First-principles data

Q: What does rSCAN give for MnFe$_3$ in P2/m?
A: The N(E) within ~0.2 eV of E$_F$ is 0.759 states/eV per atom, the average electron speed at the Fermi level is 3.173 10⁵ m/s, the spin polarisation of the electronic states near the Fermi level is -64.28 % and the largest on-site spin moment is 3.478 Bohr magnetons.

Task: estimate the TPSS result for Ag$_3$In$_3$Sn$_2$ in Pmm2 (at 1 gigapascals).
Answer: N(E) within ~0.2 eV of E$_F$ 0.364 states/eV per atom